Computed values

clean monoclinic HfO$_2$($\bar{1}$11) slab, Cl atom (bonded to 2 Hf of the surface) of reacted SiH3Cl (split into SiH3 (on O) and Cl (on Hf)), adsorbate coverage of 0.76 per nm² by PBEsol ΔSCF on r2SCAN+rVV10 geometries (remark: its lab check passed, but had no case like this; other products may be lower) => E$_B$(Cl 2p3/2) (adsorbate-free surface E$_{vac}$ = 0, calibrated to one experimental line) 203.47 eV
rutile titania [P4$_2$/mnm], palladium replacing titanium (Pd$_\text{Ti}$), charge +1, spin 1/2, about C1 symmetry, nucleus: Ti with 6 O at 1.80 to 2.16 Å, 2.16 Å from the atom with the most spin by HSE06 hybrid DFT (remark: hardly checked against measurements for such a metal; a lower, rearranged state exists) => isotropic HFCC of titanium-47 2.67 MHz, dipolar hyperfine constant T for ⁴⁷Ti (A∥ = a$_{iso}$ + 2T) -0.17 MHz
Σ17 (410)[001] symmetric tilt grain boundary in fcc Cu, tension normal to the boundary at 0 K, lateral lattice fixed, 54-site bicrystal, minimum width 3.6 Å, boundary spacing 12 Å, 450 eV cutoff by r2SCAN meta-GGA => average transverse stress at the maximum normal stress, tensile positive 10.5 GPa, boundary-plane shear stress at maximum normal stress 0.0 GPa
a-InGaZnO (In:Ga:Zn = 10:1:1) with one O atom replaced by Cl, on a threefold O site with In neighbors at 2.01, 2.12 and 2.14 Å in the pristine host, Fermi energy at the conduction band edge, with respect to ½Cl$_2$ and ½O$_2$ by HSE06 (relaxed in HSE06) (remark: a learned potential made the glass; not checked against measurements; one site in one model; includes a lasting rearrangement of the glass) => formation energy of the defect in the +1 charge state 0.91 eV
amorphous mixed oxide of indium, gallium and zinc in the atomic proportions 4:2:3, O atom (neighbours In at 2.05 Å (which has 5 O), In at 2.06 Å (5 O), In at 2.14 Å (5 O); 2.54 Å from the defect) at an O vacancy with one H 3.5 Å away (charge -1; as H on metal; the missing O was bonded to 3 In and 1 Zn; the metals nearest to the vacant site are In at 1.9 Å, In at 2.2 Å, In at 2.2 Å, In at 2.4 Å and Zn at 2.9 Å) by LAK ΔSCF on r2SCAN geometries (remark: not checked against measurements; a learned potential made the glass; it may ionize in a larger cell; metals trap two of the electrons, and in HSE06 such forms are almost never as stable as charge +1; without the cell's charged background, about 0.2 eV higher per unit of positive charge) => core-electron binding energy shift ΔCEBE of O 1s from the O mean in the defect-free film -1.75 eV
amorphous Ga-Zn-O with Ga:Zn = 5:1, O atom (bonded to 3 Ga; 3.12 Å from the defect) at an O vacancy holding one H (charge -1; as H on metal; the missing O was bonded to 2 Ga and 1 Zn; nearest metals Ga at 1.4 Å, Ga at 1.8 Å, Zn at 2.8 Å, Ga at 3.2 Å and Ga at 3.3 Å) by LAK on r2SCAN geometries (remark: such values missed their lab check; a learned potential made the glass; metals trap two of the electrons) => electric quadrupole coupling constant C_Q of the O-17 nucleus 6.07 MHz
hydrogenated amorphous silicon (a-Si:H) containing 10% hydrogen (H$_{12}$Si$_{108}$ supercell), one Xe atom, guest stationary in the most stable position of one cell, its centre 2.13 Å from the nearest atom of the empty glass, nearest guest–host pair Xe–H at 2.62 Å by r2SCAN+rVV10 (remark: a learned potential made the glass) => net charge on the Xe atom by Bader partitioning 0.01 e, maximum displacement magnitude among the glass matrix atoms 0.49 Å, glass strain energy 0.29 eV
pristine GaAs(110), Cl atom (in Cl2HSi; bonded to Si; one of 2 alike) of reacted SiHCl3 (split into Cl2HSi (on As) and Cl (on Ga)), adsorbate coverage of 0.74 per nm² by HSE06 ΔSCF on r2SCAN+rVV10 geometries (remark: its lab check passed, but had no case like this; other products may be lower) => E$_B$(Cl 2p3/2) (adsorbate-free surface E$_{vac}$ = 0, calibrated to one experimental line) 204.86 eV